When RbCON4H [P-1, No. 2] is calculated with r²SCAN, the shear modulus is 7.7 GPa, the Young's modulus is 20.3 GPa, the ν is 0.32, the density is 2.53 g cm⁻³, the bulk modulus under hydrostatic loading is 12.6 GPa and the A^U is 9.5.

When thallium tetrachloroaurate [C2/c, No. 15] is calculated with r2SCAN+rVV10, the shear modulus is 6.1 GPa, the Young's modulus is 16.6 GPa, the ν is 0.35, the density is 5.56 g cm⁻³, the bulk modulus under hydrostatic loading is 19.0 GPa and the A^U is 1.5.

When La12Cu6O25 [C2, No. 5] is calculated with r²SCAN, the shear modulus is 65.7 GPa, the Young's modulus is 171 GPa, the ν is 0.30, the density is 7.10 g cm⁻³, the bulk modulus under hydrostatic loading is 145 GPa and the A^U is 0.36.

When Ta2SnB [P63/mmc] is calculated with r²SCAN, the shear modulus is 77.9 GPa, the Young's modulus is 203 GPa, the ν is 0.31, the density is 12.6 g cm⁻³, the bulk modulus under hydrostatic loading is 173 GPa and the A^U is 0.88.

When CaGeTe2 [Pm] is calculated with r2SCAN+rVV10, the shear modulus is 19.5 GPa, the Young's modulus is 49.3 GPa, the ν is 0.27, the density is 5.01 g cm⁻³, the bulk modulus under hydrostatic loading is 35.1 GPa and the A^U is 1.9.

We ran r²SCAN on Ti2Cr4Si5 [Ibam] and found that its shear modulus is 133 GPa, its Young's modulus is 313 GPa, its ν is 0.17, its density is 5.28 g cm⁻³, its bulk modulus under hydrostatic loading is 160 GPa and its A^U is 0.09.

We ran r²SCAN on ZnGa2GeN4 [I-42m, No. 121] and found that its shear modulus is 108 GPa, its Young's modulus is 273 GPa, its ν is 0.26, its density is 6.10 g cm⁻³, its bulk modulus under hydrostatic loading is 192 GPa and its A^U is 1.0.

When Ni5Sn [Cmmm, No. 65] is calculated with r²SCAN, the shear modulus is 77.8 GPa, the Young's modulus is 205 GPa, the ν is 0.32, the density is 9.58 g cm⁻³, the bulk modulus under hydrostatic loading is 188 GPa and the A^U is 0.79.

We ran r2SCAN+U on CaLaCoFeO6 [Pc, No. 7] and found that its shear modulus is 85.7 GPa, its Young's modulus is 222 GPa, its ν is 0.29, its density is 5.82 g cm⁻³, its bulk modulus under hydrostatic loading is 177 GPa and its A^U is 0.06.

We ran r²SCAN on FeGeSe [P21/c, No. 14] and found that its shear modulus is 105 GPa, its Young's modulus is 248 GPa, its ν is 0.18, its density is 7.44 g cm⁻³, its bulk modulus under hydrostatic loading is 128 GPa and its A^U is 0.33.

When dinickel germanide [P63/mmc, No. 194] is calculated with r²SCAN, the shear modulus is 51.3 GPa, the Young's modulus is 142 GPa, the ν is 0.38, the density is 9.14 g cm⁻³, the bulk modulus under hydrostatic loading is 196 GPa and the A^U is 0.99.

When Ca3Ni7Al2 [R-3m, No. 166] is calculated with r²SCAN, the shear modulus is 50.2 GPa, the Young's modulus is 130 GPa, the ν is 0.29, the density is 5.40 g cm⁻³, the bulk modulus under hydrostatic loading is 102 GPa and the A^U is 0.26.

We ran r²SCAN on SrNiSn [C2/m, No. 12] and found that its shear modulus is 23.4 GPa, its Young's modulus is 58.9 GPa, its ν is 0.26, its density is 5.84 g cm⁻³, its bulk modulus under hydrostatic loading is 38.5 GPa and its A^U is 1.6.

When AgCuIn10S16 [P-4m2, No. 115] is calculated with r²SCAN, the shear modulus is 25.5 GPa, the Young's modulus is 68.5 GPa, the ν is 0.35, the density is 4.82 g cm⁻³, the bulk modulus under hydrostatic loading is 74.3 GPa and the A^U is 1.5.

When CaMnSn [P4/nmm, No. 129] is calculated with r²SCAN, the shear modulus is 34.0 GPa, the Young's modulus is 82.6 GPa, the ν is 0.22, the density is 4.71 g cm⁻³, the bulk modulus under hydrostatic loading is 48.4 GPa and the A^U is 0.19.

We ran r²SCAN on Ca3PdSn3Ge2 [P-62m, No. 189] and found that its shear modulus is 22.2 GPa, its Young's modulus is 59.3 GPa, its ν is 0.34, its density is 5.67 g cm⁻³, its bulk modulus under hydrostatic loading is 60.0 GPa and its A^U is 2.1.